{"compound": "Σ99 (771)[1-10] symmetric tilt grain boundary in rock-salt MgO", "method": "r2SCAN", "remark": "not checked against measurements; a lower structure may exist; may depend on the cell's size", "interfacial energy of the grain boundary [J m-2]": 1.755, "GB excess volume per unit area [Å]": 0.07}